Computed values

Ga8AsN7 (Fm-3m)
functional: DFT-r2SCAN
remark: doubtful: the cell and its end members may not have kept one structure
energy of mixing from GaN and GaAs in the Fm-3m structure: 296.5 meV/atom